Within PBEsol, In4Sb3P in Cm, #8 (+2% uniaxial strain parallel to [001]) is found to have a lowest Γ-point phonon frequency excluding acoustic modes (imaginary reported as negative) of 26.79 1/cm.
AlGa4LuP6 in P3m1, #156 was studied in HISS (remark: without LO-TO splitting), where its maximum zone-center phonon frequency (no LO-TO splitting) equals 471 1/cm.
GaZnMg4 in I422, #97 was studied in HSE06, where its lowest Γ-point phonon frequency excluding acoustic modes (imaginary reported as negative) equals 108.2 1/cm.
Within HSE06, Ti3HfGe2 in Fmm2, #42 is found to have a near-Fermi-level density of states (DOS, window half-width ≈ 0.4 eV) of 0.382 states/eV per atom, a highest zone-center phonon frequency of the computed cell of 324.4 1/cm and a mixing energy relative to Hf2Ge and Ti2Ge in the I4/mcm structure of 27.15 meV atom⁻¹.